Computed values

- chalcopyrite MgSiAs2: DFT (PBEsol) enthalpy of formation -0.3 eV atom⁻¹
- PtPdSi2 [P2_1/m, No. 11]: DFT (PBE) cell length a 5.628 Å, cell length b 3.574 Å, c-axis length 6.075 Å, D_calc 9.721 g cm⁻³, average distance from each atom to its closest neighbor 2.449 Å, conventional unit cell angle β 90.15 degrees
- Ti2TaNbRu4 [P4/mmm, No. 123], Hf_Ta, 1 in 4: DFT (PBEsol) substitution energy E_sub -0.8 eV
- NbIrSi [Pnma, No. 62], (100)-oriented surface, 9.6 Å film: PW91 (remark: doubtful: it includes the strain energy of another functional's geometry) surface energy 3.1 J m-2